DFT results

compound	space group	system	theory	result
ScAlN2	-	(11-20)-oriented film, approx. thickness: 8 Å, orientation: {110} (parent cubic basis), substitution: In for outermost Al	PBE	E_vac − E_CBM 3.32 eV
Li5AlO4	Pmmn	(010) face, 6.4-Å-thick slab	r2SCAN	E_vac − E_CBM 1.40 eV
orthorhombic BaI2	-	(001) face, 10.6-Å-thick slab	PBEsol	ionization potential 6.62 eV
tetradymite (Bi2Te2S)	R-3m	sheet, 1 layer	LDA	average electron effective mass 0.09 m_0